According to PBEsol, Sr2CaSnSe4 (space group P2/m) has a volume of 28.0 Å³/atom.
According to HSE06, Ta5Au (space group Cmmm) has a density of states within about 0.2 eV of the Fermi level of 0.674 states/eV per atom.